Simulation summary

low-density a-InGaZnO₄ (ρ = 5.53 g/cm³), O atom (bonded to 1 Ga and 3 Zn; 3.06 Å from the defect) at interstitial H (charge +1; as a hydroxyl; nearest metals In at 2.5 Å, Zn at 2.6 Å, Zn at 2.8 Å, Ga at 2.9 Å and Zn at 3.2 Å) | r2SCAN (remark: such values missed their lab check; a learned potential made the glass) | ¹⁷O quadrupole coupling C_Q (eQV_zz/h) -2.85 MHz | asymmetry parameter η of the electric field gradient tensor 0.67